NaLuMgWO6 in P2_1, nonmagnetic calculation by r²SCAN → mass density 7.44 g/cm^3, cohesive energy 6.11 eV atom⁻¹
AuBi2 in Pa-3 by r²SCAN+rVV10 → transport spin polarisation P_t (negative for minority spin) 0.00 %, √⟨v_F²⟩ 7.80 10⁵ m/s, smallest principal plasma frequency 4.94 eV, ρ_0λ 16.5 10⁻¹⁶ Ω m², ρλ along the best axis 16.5 10⁻¹⁶ Ω m², ρλ along the worst axis 16.5 10⁻¹⁶ Ω m²
chalcopyrite BeGeP2 by r²SCAN → average volume per atom 17.5 Å³/atom
SrGeSe2 in P21/c by r²SCAN → average volume per atom 28.5 Å³/atom
YBO3 in Cmcm by an optimally tuned hybrid with spin-orbit coupling → theoretical E_gap 8.47 eV
SrCdB2O5 in C2/c by r²SCANh, of the electrons alone, at long wavelengths → Δn 0.033, refraction index 1.733
Ni2Rh in Immm, (001) face by r²SCAN → work function 4.54 eV
Rh in Pm-3m, (221) face by r²SCAN → work function 4.49 eV; vs measured: Rh (fcc, Fm-3m): work function 4.75 eV (polycrystal)
LiTi2O4 spinel, (111) face by r²SCAN → surface energy σ 1.20 J m-2
KRu4O8 in I4/m, compare: elements by GGA-PBEsol → GGA-PBEsol bandgap E_g 0.00 eV
Sr6BiO8 in Fm-3m by r²SCAN, for the best-conducting or the mean polarisation → interband onset energy (interband ε₂ = 1, best-conducting or average polarisation) 2.40 eV, energy ħω_pl of the lowest plasma resonance (highest-conductivity or mean polarisation) 0.61 eV
ordered Mg0.2Hg0.8Se in I-4, temperature: 300 by Boltzmann equation in r²SCAN+rVV10 → mean fractional phonon linewidth at T = 300 K from r²SCAN Boltzmann transport calculations 14.26 %
cubic Mg2Ge by Boltzmann equation in r²SCAN+rVV10 → ratio of coherence conductivity κ_c to total lattice thermal conductivity κ_L at 300 K (BTE with the r2SCAN functional) 2.04 %, ratio of largest to smallest principal lattice thermal conductivity at 300 K from the phonon Boltzmann equation at the r²SCAN level 1.00, smallest eigenvalue of the κ_L tensor at 300 K (r2SCAN-BTE) 10.44 W/mK, mean fractional phonon linewidth at T = 300 K from r²SCAN Boltzmann transport calculations 1.12 %, Tr(κ_L)/3 at 300 K from DFT (r2SCAN) and the Boltzmann transport equation 10.44 W/mK; vs measured: thermal conductivity 0.1 W/(cm K) (298 K, modulated Angström method)
Ti3ZnN in Cmcm by r²SCAN+rVV10, for the best-conducting or the mean polarisation (remark: above a zero of ε1 at 1.09 eV that is too damped to count) → energy ħω_pl of the lowest plasma resonance (highest-conductivity or mean polarisation) 15.48 eV
YMoB4 in Pbam by r²SCAN+rVV10 → magnetic moment 0.00 μ_B/atom
ordered Mg0.2Hg0.4Cd0.4Te in R3m by r²SCAN+rVV10 → incompressibility 42 GPa